First-principles data

Compound, Space group, Case, Functional, Outward displacement from the bulk position normal to the vicinal surface [angstrom], Average bond length change relative to bulk [%], Occupied d-band center relative to the Fermi level [eV], Magnetic moment on the atom [μ_B]
hexagonal cobalt metal, "P6_3/mmc, no. 194", "[0001]-oriented step edge on the (10-10) face, one-layer step derived from non-reconstructed vicinal (3-1-20), 6.1 Å terraces capped by a narrowly spaced plane pair, second most energetically favorable edge termination at the PBEsol level, its lowest-coordination site being Co with 5 nearest neighbors, results for the Co atom having 10 neighbors inside a 2.92 Å radius", GGA-PBEsol, 0.03, -0.3, -2.14, 1.67